First-principles data

hybrid DFT (HSE06) predicts that a Pd dopant on an Al site (Pd$_{\mathrm{Al}}$) in luzonite-type Ga$_{0.75}$Al$_{0.25}$As (an ordered alloy) has a nearest-neighbor Pd-As distance (charge state +1) of 2.40 Å, a distance of the Pd atom from the lattice site, charge +1 of 0.24 Å, a nearest-neighbor Pd-As distance (charge state 0) of 2.40 Å, a distance of the Pd atom from the lattice site, charge 0 of 0.26 Å, a nearest-neighbor Pd-As distance (charge state -2) of 2.43 Å and a distance of the Pd atom from the lattice site, charge -2 of 0.01 Å.

DD-RSH-CAM predicts that a Pd dopant on an Al site (Pd$_{\mathrm{Al}}$) in ordered AlSb$_{0.125}$As$_{0.875}$ [F$\bar{4}$3m, no. 216] (an ordered alloy, on the 16e site with 3 As + 1 Sb neighbours at a mean 2.49 Å) has a nearest-neighbor Pd-As distance (charge state +1) of 2.42 Å, a distance of the Pd atom from the lattice site, charge +1 of 0.24 Å, a nearest-neighbor Pd-As distance (charge state 0) of 2.44 Å, a distance of the Pd atom from the lattice site, charge 0 of 0.22 Å, a nearest-neighbor Pd-As distance (charge state -1) of 2.43 Å and a distance of the Pd atom from the lattice site, charge -1 of 0.25 Å.